DFT results

| Formula | Symmetry | Theory | Result |
|---|---|---|---|
| Ba4N2I | P2/m | r2SCAN+rVV10 | shear modulus 12 GPa; Young's modulus 32 GPa |
| BeZn2P6 | Pna21 | DFT (r2SCAN) | energy of formation -0.33 eV/atom |